DFT results

1. NaSr2SbO (space group P4/mmm): MACE-MPA-0 (machine-learned potential) single-crystal elastic constant C44 32.45 GPa, Poisson's ratio (Voigt–Reuss–Hill average) 0.217, polycrystalline longitudinal elastic wave velocity vl 4.377 km/s, transverse wave speed cT in a polycrystalline solid 2.632 km/s, θD from the mean sound velocity 296.5 K
2. AgIrTi4 (space group P4/mmm): MACE-MPA-0 (machine-learned potential) single-crystal elastic constant C44 90.25 GPa, Poisson's ratio (Voigt–Reuss–Hill average) 0.320, polycrystalline longitudinal elastic wave velocity vl 5.213 km/s, transverse wave speed cT in a polycrystalline solid 2.684 km/s, θD from the mean sound velocity 352.5 K
3. HgS2Zn (space group P3m1): Stillinger-Weber (force field) single-crystal elastic constant C44 22.73 GPa, Poisson's ratio (Voigt–Reuss–Hill average) 0.353, polycrystalline longitudinal elastic wave velocity vl 4.474 km/s, transverse wave speed cT in a polycrystalline solid 2.133 km/s, θD from the mean sound velocity 253.7 K
4. CdCu4 (space group I4/m): PET-OMAD-S (machine-learned potential) single-crystal elastic constant C44 68.14 GPa, Poisson's ratio (Voigt–Reuss–Hill average) 0.375, polycrystalline longitudinal elastic wave velocity vl 4.371 km/s, transverse wave speed cT in a polycrystalline solid 1.956 km/s, θD from the mean sound velocity 279.9 K
5. SnTeZr (space group P4/nmm): PET-OMAD-S (machine-learned potential) single-crystal elastic constant C44 49.21 GPa, Poisson's ratio (Voigt–Reuss–Hill average) 0.258, polycrystalline longitudinal elastic wave velocity vl 4.433 km/s, transverse wave speed cT in a polycrystalline solid 2.531 km/s, θD from the mean sound velocity 291.8 K
6. CsNbSe4Tl2 (space group I-42m): PET-MAD-S 1.6 (machine-learned potential) single-crystal elastic constant C44 2.13 GPa, Poisson's ratio (Voigt–Reuss–Hill average) 0.368, polycrystalline longitudinal elastic wave velocity vl 2.134 km/s, transverse wave speed cT in a polycrystalline solid 0.976 km/s, θD from the mean sound velocity 100.6 K
7. Al2HfPt4Y (space group P-6m2): PET-OMat-S (machine-learned potential) single-crystal elastic constant C44 48.45 GPa, Poisson's ratio (Voigt–Reuss–Hill average) 0.337, polycrystalline longitudinal elastic wave velocity vl 4.141 km/s, transverse wave speed cT in a polycrystalline solid 2.053 km/s, θD from the mean sound velocity 261.3 K
8. GaIrRuV (space group F-43m): HSE06 single-crystal elastic constant C44 161.1 GPa, highest spin magnetic moment among all atomic sites 1.208 μB, Poisson's ratio (Voigt–Reuss–Hill average) 0.270, polycrystalline longitudinal elastic wave velocity vl 6.058 km/s, transverse wave speed cT in a polycrystalline solid 3.399 km/s, θD from the mean sound velocity 473.2 K
9. LiRhS2 (space group P-3m1): PET-OMAD-S (machine-learned potential) single-crystal elastic constant C44 21.84 GPa, Poisson's ratio (Voigt–Reuss–Hill average) 0.298, polycrystalline longitudinal elastic wave velocity vl 5.005 km/s, transverse wave speed cT in a polycrystalline solid 2.685 km/s, θD from the mean sound velocity 359.3 K
10. InN6Sc2Y3 (space group P4/mmm): PET-MAD-S 1.6 (machine-learned potential) single-crystal elastic constant C44 121.2 GPa, Poisson's ratio (Voigt–Reuss–Hill average) 0.200, polycrystalline longitudinal elastic wave velocity vl 7.505 km/s, transverse wave speed cT in a polycrystalline solid 4.593 km/s, θD from the mean sound velocity 636.5 K
11. Ba4SrTe5 (space group R-3m): PET-OMat-S (machine-learned potential) single-crystal elastic constant C44 23.11 GPa, Poisson's ratio (Voigt–Reuss–Hill average) 0.256, polycrystalline longitudinal elastic wave velocity vl 3.228 km/s, transverse wave speed cT in a polycrystalline solid 1.849 km/s, θD from the mean sound velocity 174.2 K
12. BaMgSr2 (space group P4/mmm): MACE-MPA-0 (machine-learned potential) single-crystal elastic constant C44 11.77 GPa, Poisson's ratio (Voigt–Reuss–Hill average) 0.235, polycrystalline longitudinal elastic wave velocity vl 3.023 km/s, transverse wave speed cT in a polycrystalline solid 1.778 km/s, θD from the mean sound velocity 161.9 K
13. Al3Ga5N7P (space group P3m1): MACE-MPA-0 (machine-learned potential) single-crystal elastic constant C44 63.14 GPa, Poisson's ratio (Voigt–Reuss–Hill average) 0.264, empirically predicted hardness HV 11.63 GPa, polycrystalline longitudinal elastic wave velocity vl 7.133 km/s, transverse wave speed cT in a polycrystalline solid 4.043 km/s, θD from the mean sound velocity 579.9 K
14. In2NiSc3 (space group P4/mmm): PET-OMat-S (machine-learned potential) single-crystal elastic constant C44 52.24 GPa, Poisson's ratio (Voigt–Reuss–Hill average) 0.268, polycrystalline longitudinal elastic wave velocity vl 4.819 km/s, transverse wave speed cT in a polycrystalline solid 2.715 km/s, θD from the mean sound velocity 329.6 K
15. Hg4SSe3 (space group P3m1): Stillinger-Weber (force field) single-crystal elastic constant C44 18.03 GPa, Poisson's ratio (Voigt–Reuss–Hill average) 0.339, polycrystalline longitudinal elastic wave velocity vl 3.178 km/s, transverse wave speed cT in a polycrystalline solid 1.568 km/s, θD from the mean sound velocity 174.0 K
16. Mg5STe4 (space group I-4): PET-MAD-S 1.6 (machine-learned potential) single-crystal elastic constant C44 20.89 GPa, Poisson's ratio (Voigt–Reuss–Hill average) 0.333, polycrystalline longitudinal elastic wave velocity vl 4.075 km/s, transverse wave speed cT in a polycrystalline solid 2.042 km/s, θD from the mean sound velocity 216.7 K
17. GaAsTe2 (space group R-3m): PET-OMat-S (machine-learned potential) single-crystal elastic constant C44 42.58 GPa, Poisson's ratio (Voigt–Reuss–Hill average) 0.263, polycrystalline longitudinal elastic wave velocity vl 3.572 km/s, transverse wave speed cT in a polycrystalline solid 2.026 km/s, θD from the mean sound velocity 225.2 K
18. NbTa3 (space group P4_2/mmc): PET-MAD-S 1.6 (machine-learned potential) single-crystal elastic constant C44 64.30 GPa, Poisson's ratio (Voigt–Reuss–Hill average) 0.302, polycrystalline longitudinal elastic wave velocity vl 4.180 km/s, transverse wave speed cT in a polycrystalline solid 2.228 km/s, θD from the mean sound velocity 280.3 K [measured: Nb0.25Ta0.75 (alloy, Im-3m): Debye temperature = 260 K]
19. Mo3TaW2 (space group P4mm): EAM (force field) single-crystal elastic constant C44 121.6 GPa, Poisson's ratio (Voigt–Reuss–Hill average) 0.307, polycrystalline longitudinal elastic wave velocity vl 5.490 km/s, transverse wave speed cT in a polycrystalline solid 2.899 km/s, θD from the mean sound velocity 382.1 K
20. Fe3Mn4Ni (space group P4/mmm): MEAM (force field) single-crystal elastic constant C44 103.8 GPa, Poisson's ratio (Voigt–Reuss–Hill average) 0.338, polycrystalline longitudinal elastic wave velocity vl 5.437 km/s, transverse wave speed cT in a polycrystalline solid 2.693 km/s, θD from the mean sound velocity 393.8 K
21. HgMg4STe4 (space group R3m): PET-OMAD-S (machine-learned potential) single-crystal elastic constant C44 10.12 GPa, Poisson's ratio (Voigt–Reuss–Hill average) 0.361, polycrystalline longitudinal elastic wave velocity vl 3.502 km/s, transverse wave speed cT in a polycrystalline solid 1.635 km/s, θD from the mean sound velocity 173.9 K
22. BaNiSi2 (space group R3m): SevenNet-0 (machine-learned potential) single-crystal elastic constant C44 17.78 GPa, Poisson's ratio (Voigt–Reuss–Hill average) 0.424, polycrystalline longitudinal elastic wave velocity vl 4.090 km/s, transverse wave speed cT in a polycrystalline solid 1.481 km/s, θD from the mean sound velocity 181.0 K
23. CuIr2 (space group I4/mmm): PET-OMAD-S (machine-learned potential) single-crystal elastic constant C44 138.2 GPa, Poisson's ratio (Voigt–Reuss–Hill average) 0.249, polycrystalline longitudinal elastic wave velocity vl 4.873 km/s, transverse wave speed cT in a polycrystalline solid 2.817 km/s, θD from the mean sound velocity 392.4 K
24. AgNi7 (space group P4/mmm): SevenNet-l3i5 (machine-learned potential) single-crystal elastic constant C44 91.62 GPa, Poisson's ratio (Voigt–Reuss–Hill average) 0.336, polycrystalline longitudinal elastic wave velocity vl 5.462 km/s, transverse wave speed cT in a polycrystalline solid 2.713 km/s, θD from the mean sound velocity 398.6 K
25. CdLa2N2 (space group I4/mmm): PET-MAD-S 1.6 (machine-learned potential) (remark: doubtful: it relaxed to a cell whose proportions differ from the given one's by over 8%) single-crystal elastic constant C44 39.26 GPa, Poisson's ratio (Voigt–Reuss–Hill average) 0.230, polycrystalline longitudinal elastic wave velocity vl 4.261 km/s, transverse wave speed cT in a polycrystalline solid 2.523 km/s, θD from the mean sound velocity 305.8 K
26. CuScTe2 (space group I-42d): PET-MAD-S 1.6 (machine-learned potential) single-crystal elastic constant C44 12.14 GPa, Poisson's ratio (Voigt–Reuss–Hill average) 0.428, polycrystalline longitudinal elastic wave velocity vl 3.397 km/s, transverse wave speed cT in a polycrystalline solid 1.205 km/s, θD from the mean sound velocity 130.7 K
27. Cd3HgS2Te2 (space group P3m1): SG4 single-crystal elastic constant C44 10.97 GPa, Poisson's ratio (Voigt–Reuss–Hill average) 0.373, polycrystalline longitudinal elastic wave velocity vl 3.287 km/s, transverse wave speed cT in a polycrystalline solid 1.479 km/s, θD from the mean sound velocity 160.9 K
28. BaLa2O4 (space group Fd-3m): PBEsol single-crystal elastic constant C44 37.44 GPa, Poisson's ratio (Voigt–Reuss–Hill average) 0.364, polycrystalline longitudinal elastic wave velocity vl 4.832 km/s, transverse wave speed cT in a polycrystalline solid 2.231 km/s, θD from the mean sound velocity 275.4 K
29. AuCoSe2 (space group P6_3/mmc): PET-MAD-S 1.6 (machine-learned potential) single-crystal elastic constant C44 16.15 GPa, Poisson's ratio (Voigt–Reuss–Hill average) 0.340, polycrystalline longitudinal elastic wave velocity vl 3.894 km/s, transverse wave speed cT in a polycrystalline solid 1.919 km/s, θD from the mean sound velocity 238.9 K
30. CHf2S (space group R3m): PBEsol single-crystal elastic constant C44 158.5 GPa, ħω_p (directional average) 1.675 eV, Drude plasma frequency for light polarized in the basal plane 1.821 eV, Drude plasma energy ħω_p along the c axis 1.335 eV, bulk resistivity × MFP, directional mean 80.68 10⁻¹⁶ Ω m², ρλ figure of merit for basal-plane transport 68.23 10⁻¹⁶ Ω m²
31. Au2AgAl (space group R-3m): MACE-MPA-0 (machine-learned potential) single-crystal elastic constant C44 34.74 GPa, Poisson's ratio (Voigt–Reuss–Hill average) 0.398, polycrystalline longitudinal elastic wave velocity vl 2.966 km/s, transverse wave speed cT in a polycrystalline solid 1.219 km/s, θD from the mean sound velocity 157.6 K
32. Sc2TiZn (space group P4/mmm): MACE-MPA-0 (machine-learned potential) single-crystal elastic constant C44 63.56 GPa, Poisson's ratio (Voigt–Reuss–Hill average) 0.274, polycrystalline longitudinal elastic wave velocity vl 5.449 km/s, transverse wave speed cT in a polycrystalline solid 3.040 km/s, θD from the mean sound velocity 373.9 K